Calculated properties

[DFT-HSE06] TlAg3CdTiO6 [P-6c2]: net magnetic moment = 0.0 μB per atom
[DFT-PBEsol] Ru2ScHo2Si3 [Cmcm]: shear modulus = 70 GPa, Young's modulus = 176 GPa
[r²SCAN+rVV10] TiYLaLiO5Cl [P4/nmm]: density = 4.78 g/cm³, energy above competing phases = 126 meV/atom, cohesive energy = 6.41 eV/atom
[r²SCANh] PbCu12Zn6Ge5S24 [C2]: net magnetic moment = 0.0 μB per atom
[DFT-r2SCAN] Re4NbTa3(314) slab [I4/mmm]: work function = 4.1 eV
[DFT-r2SCAN] Pr2Ti3O9 [P-3c1]: formation energy = -3.5 eV per atom
[r²SCAN+rVV10] Ca2LiIBr2ClF(101) slab [P21/m] (remark: perhaps lowered by a distortion): surface energy = 0.2 J/m²
[DFT-r2SCAN] Th2CuGa2Si3 [P3m1]: density = 7.59 g/cm³, energy above competing phases = 124 meV/atom, cohesive energy = 4.90 eV/atom, states at Fermi level = 0.35 per eV per atom